Computed values

Crystal  Symmetry  Case  Method  Result
Sn2SiSe6  C2/c  -  AMSET without the carriers' screening of phonons (r2SCAN's bands fitted to HSE06's, with spin-orbit coupling)  mobility of holes at 600 K by AMSET 1 cm²/(V s); peak power factor with holes at 600 K by AMSET 1.8 μW/(cm K²); Seebeck coefficient with 10¹⁹ holes per cm³ at 600 K by AMSET 483 μV/K; peak figure of merit with holes at 600 K for an assumed lattice 0.10; mobility of holes at 600 K by AMSET along the second-best axis 2 cm²/(V s); rate at which polar phonons scatter holes in the pure crystal at 600 K 395.9 per ps
HgCd3Te4  P-43m  -  AMSET without the carriers' screening of phonons (r2SCAN's bands fitted to HSE06's, with spin-orbit coupling)  mobility of holes at 600 K by AMSET 22 cm²/(V s); peak power factor with holes at 600 K by AMSET 10.3 μW/(cm K²); Seebeck coefficient with 10¹⁹ holes per cm³ at 600 K by AMSET 367 μV/K; peak figure of merit with holes at 600 K for an assumed lattice 0.44; mobility of holes at 600 K by AMSET along the second-best axis 22 cm²/(V s); rate at which polar phonons scatter holes in the pure crystal at 600 K 147.0 per ps
Cu2SiS3  Cmc2_1  -  AMSET without the carriers' screening of phonons (r2SCAN's bands fitted to HSE06's, with spin-orbit coupling)  mobility of holes at 600 K by AMSET 34 cm²/(V s); peak power factor with holes at 600 K by AMSET 13.9 μW/(cm K²); Seebeck coefficient with 10¹⁹ holes per cm³ at 600 K by AMSET 409 μV/K; peak figure of merit with holes at 600 K for an assumed lattice 0.61; mobility of holes at 600 K by AMSET along the second-best axis 33 cm²/(V s); rate at which polar phonons scatter holes in the pure crystal at 600 K 54.7 per ps
Sr3InP3  Pnma  -  AMSET without the carriers' screening of phonons (r2SCAN's bands fitted to HSE06's, with spin-orbit coupling)  mobility of holes at 600 K by AMSET 7 cm²/(V s); peak power factor with holes at 600 K by AMSET 2.9 μW/(cm K²); Seebeck coefficient with 10¹⁹ holes per cm³ at 600 K by AMSET 362 μV/K; peak figure of merit with holes at 600 K for an assumed lattice 0.16; mobility of holes at 600 K by AMSET along the second-best axis 5 cm²/(V s); rate at which polar phonons scatter holes in the pure crystal at 600 K 254.7 per ps
Sn2P2Se6  Pc  -  AMSET without the carriers' screening of phonons (r2SCAN's bands fitted to HSE06's, with spin-orbit coupling)  mobility of holes at 600 K by AMSET 4 cm²/(V s); peak power factor with holes at 600 K by AMSET 3.7 μW/(cm K²); Seebeck coefficient with 10¹⁹ holes per cm³ at 600 K by AMSET 436 μV/K; peak figure of merit with holes at 600 K for an assumed lattice 0.20; mobility of holes at 600 K by AMSET along the second-best axis 3 cm²/(V s); rate at which polar phonons scatter holes in the pure crystal at 600 K 384.4 per ps
PbSnS2  P2_1/m  temperature: 600, bands: hse06, carriers: holes, doping: 19  AMSET without the carriers' screening of phonons (r2SCAN's bands fitted to HSE06's, with spin-orbit coupling)  mobility of holes at 600 K by AMSET 18 cm²/(V s); mobility of holes at 600 K by AMSET along the second-best axis 18 cm²/(V s); share of polar phonons in the pure crystal's scattering of holes at 600 K 88 %; rate at which polar phonons scatter holes in the pure crystal at 600 K 152.4 per ps; mobility with 10¹⁹ holes per cm³ at 600 K by AMSET 17 cm²/(V s); conductivity with 10¹⁹ holes per cm³ at 600 K by AMSET 27 S/cm
ordered ZnSiAs0.5P1.5  C2  -  AMSET without the carriers' screening of phonons (r2SCAN's bands fitted to HSE06's, with spin-orbit coupling)  mobility of holes at 600 K by AMSET 104 cm²/(V s); Seebeck coefficient with 10¹⁹ holes per cm³ at 600 K by AMSET 390 μV/K; mobility of holes at 600 K by AMSET along the second-best axis 94 cm²/(V s); rate at which polar phonons scatter holes in the pure crystal at 600 K 30.6 per ps; share of polar phonons in the pure crystal's scattering of holes at 600 K 90 %; conductivity with 10¹⁹ holes per cm³ at 600 K by AMSET 91 S/cm
Tl2HfTe3  P21/m  temperature: 600, bands: hse06, carriers: holes, doping: 19  AMSET without the carriers' screening of phonons (r2SCAN's bands fitted to HSE06's, with spin-orbit coupling)  mobility of holes at 600 K by AMSET 35 cm²/(V s); mobility of holes at 600 K by AMSET along the second-best axis 28 cm²/(V s); share of polar phonons in the pure crystal's scattering of holes at 600 K 97 %; rate at which polar phonons scatter holes in the pure crystal at 600 K 139.6 per ps; mobility with 10¹⁹ holes per cm³ at 600 K by AMSET 34 cm²/(V s); conductivity with 10¹⁹ holes per cm³ at 600 K by AMSET 62 S/cm
CaCd2S3  Imm2  -  AMSET without the carriers' screening of phonons (r2SCAN's bands fitted to HSE06's, with spin-orbit coupling)  mobility of holes at 600 K by AMSET 2 cm²/(V s); peak power factor with holes at 600 K by AMSET 6.1 μW/(cm K²); Seebeck coefficient with 10¹⁹ holes per cm³ at 600 K by AMSET 534 μV/K; peak figure of merit with holes at 600 K for an assumed lattice 0.30; mobility of holes at 600 K by AMSET along the second-best axis 1 cm²/(V s); rate at which polar phonons scatter holes in the pure crystal at 600 K 394.8 per ps
Cu2CdSiSe4  Pmn21  -  AMSET without the carriers' screening of phonons (r2SCAN's bands fitted to HSE06's, with spin-orbit coupling)  mobility of holes at 600 K by AMSET 14 cm²/(V s); peak power factor with holes at 600 K by AMSET 11.1 μW/(cm K²); Seebeck coefficient with 10¹⁹ holes per cm³ at 600 K by AMSET 405 μV/K; peak figure of merit with holes at 600 K for an assumed lattice 0.42; mobility of holes at 600 K by AMSET along the second-best axis 10 cm²/(V s); rate at which polar phonons scatter holes in the pure crystal at 600 K 128.5 per ps
α-CuGaO2  -  -  AMSET without the carriers' screening of phonons (r2SCAN's bands fitted to HSE06's, with spin-orbit coupling)  mobility of holes at 600 K by AMSET 3 cm²/(V s); peak power factor with holes at 600 K by AMSET 16.0 μW/(cm K²); Seebeck coefficient with 10¹⁹ holes per cm³ at 600 K by AMSET 607 μV/K; peak figure of merit with holes at 600 K for an assumed lattice 0.74; mobility of holes at 600 K by AMSET along the second-best axis 4 cm²/(V s); rate at which polar phonons scatter holes in the pure crystal at 600 K 227.3 per ps
orthorhombic MgSiN2  Pna2_1  -  AMSET without the carriers' screening of phonons (r2SCAN's bands fitted to HSE06's, with spin-orbit coupling)  mobility of holes at 600 K by AMSET 6 cm²/(V s); peak power factor with holes at 600 K by AMSET 6.3 μW/(cm K²); Seebeck coefficient with 10¹⁹ holes per cm³ at 600 K by AMSET 484 μV/K; peak figure of merit with holes at 600 K for an assumed lattice 0.33; mobility of holes at 600 K by AMSET along the second-best axis 4 cm²/(V s); rate at which polar phonons scatter holes in the pure crystal at 600 K 146.1 per ps